Computed values

Calculations on Ta2Nb (space group I4/mmm) with r2SCAN yield a ρ × λ (worst axis) of 5.82 ×10⁻¹⁶ Ω m².
With r2SCAN, we obtain for Pt$_5$As (space group C2/m) a ρ × λ (worst axis) of 16.8 ×10⁻¹⁶ Ω m².
With r2SCAN, we obtain for Zn$_4$GaAl (space group Pmmm) a ρ × λ (worst axis) of 7.65 ×10⁻¹⁶ Ω m².
With r2SCAN, we obtain for MgNi$_3$As$_2$ (space group C2/m) a ρ × λ (worst axis) of 31.9 ×10⁻¹⁶ Ω m².